First-principles data

We ran r²SCAN+rVV10 on the reaction Ta-O + NH3 → Ta-NH2 + H-O of one molecule with one Ta-O bond in glassy Ta₂O₅ (pre-reaction complex at one 2.04 Å bond chosen for a low-energy transition state, attacked Ta bonded to 6 O, leaving O bonded to 2 Ta, Ta–O–Ta angle 159°) (remark: a learned potential made the glass; other bonds change too) and found that its partial charge of the attacked tantalum from Bader analysis is 2.97 e, its Bader effective charge of the departing O atom is -1.13 e, its QTAIM charge of the molecule's N atom is -1.33 e and its AIM charge on the hydrogen atom being transferred is 0.47 e.
When the reaction Ta-N + H2O → Ta-OH + H-N of one molecule with one Ta-N bond in glassy Ta₃N₅ (at one 1.93 Å bond picked for a low transition state and for a low product, with the attacked Ta bonded to 6 N, and the leaving N to 2 Ta at an angle of 145° to the bond, with the molecule beside it, before it reacts) is calculated with r²SCAN+rVV10 (remark: a learned potential made the glass; other bonds change too), the partial charge of the attacked tantalum from Bader analysis is 2.61 e, the Bader effective charge of the departing N atom is -1.38 e, the QTAIM charge of the molecule's O atom is -1.33 e and the AIM charge on the hydrogen atom being transferred is 0.65 e.